DFT results

ωB97M-V//r2SCAN+rVV10 with a CCSD(T) cluster correction predicts that the reaction OMe* + SiMe3(NMe2) → NMe2* + SiMe3(OMe) (SiMe3(NMe2) = (dimethylamino)trimethylsilane) on α-cristobalite SiO2(101) with 4.9 OCH3 per nm² (1.63 nm² cell) (remark: r2SCAN+rVV10 missed its lab check on barriers) has a transition-state energy (relative to the separated reactants) of 1.19 eV.